Calculated properties

| crystal | space group | case | theory | remark | electron affinity (EA) [eV] | experiment |
|---|---|---|---|---|---|---|
| K2Pd3Te4(001) | Fmmm | 20.2 Å slab | r²SCAN+SOC | - | 3.09 | - |
| YScCSe(11-20) | R3m | 7.1 Å slab | r²SCAN+rVV10 | - | 2.65 | - |
| IrP2 (iridium diphosphide) | P21/c | (010) surface, 5.8 Å slab | DFT-r2SCAN | - | 4.79 | - |
| TlHBr2 | - | (100) film, about 7 Å thick (on the ordered crystal's own axes), with Cl for the outermost Br | DFT (LDA) | - | 3.69 | - |
| LaOAt | - | neutral O vacancy (VO) in a sheet, 24-atom host supercell | optPBE-vdW | - | 3.04 | - |
| Pb3SnS2Se2(110) | P4/mmm | 11.9 Å slab | DFT-PBEsol | - | 3.42 | - |
| FrLi2As(010) | Pmmn | 17.6 Å slab | r²SCAN+D3(BJ)+SOC | - | 1.76 | - |
| ScAsSe | Pnma | (001) surface, 4.5 Å film | DFT-PBEsol | - | 5.13 | - |
| MgZn4S4Te(11-20) | R3m | 5.9 Å slab | OFR2 | - | 3.30 | - |
| AlSiO3 | - | (10-10) film, approximately 8 Å thick, indexed in the ordered unit cell, with Te on the outermost O sites | N12-SX | - | 2.45 | - |
| Cs2TlVSe4(100) | I-42m | 8.4 Å slab | HISS | - | 3.19 | - |
| RbGeO6I | P312 | (11-20) surface, 10.1 Å film | DFT-r2SCAN | - | 5.17 | - |
| K2HgCl4(010) | C2/m | 10.4 Å slab | DFT (LDA) | - | 4.65 | - |
| HgZn4S3Se2 | Imm2 | (010) surface, 7.9 Å film | DFT-r2SCAN | - | 4.07 | - |
| Sr2SnS3(100) | C2/c | 12.6 Å slab | DFT-PBEsol | - | 1.82 | - |
| theta-aluminum oxide(100) | C2/m | 11.5 Å slab | HSE06@PBE | - | 1.97 | Al2O3 (phase not stated): electron affinity = 1 eV |
| MoSSe | - | Sb substitutional on Se (SbSe) in a sheet, 1 out of 12 | r²SCAN+D3(BJ)-ATM | doubtful | 5.39 | - |
| RbTlAu2I4(001) | I222 | 4.3 Å slab | DFT-r2SCAN | - | 2.79 | - |
| KBr2(010) | C2/m | 9.8 Å slab | vdW-DF-cx | - | 3.86 | - |
| Al2PAs(100) | Pmn21 | 7.9 Å slab | DFT-HSE06 | - | 3.64 | - |
| Cu2GeS3 (copper germanium sulfide) | Cmc21 | (100) surface, 11.0 Å slab | DFT-r2SCAN | - | 4.08 | - |
| MgAgInSe3(010) | Cm | 6.4 Å slab | DFT-PBEsol | - | 4.23 | - |
| Ag2SiTe3 | P21/c | (010) surface, 3.6 Å film | DFT-HSE06 | - | 3.55 | - |
| Cs2LiFeCl6(110) | Fm-3m | 14.1 Å slab | HSE12s | not the ground state | 4.59 | - |